We ran LDA on CuInP2S6-structured CuInP2S6 in the monolayer limit (in a form with the mobile ion in the middle plane, moved towards the other metal, on the polar form's lattice) (remark: not checked against measurements) and found that its energy relative to the polar form is 204.14 meV per 10-atom cell.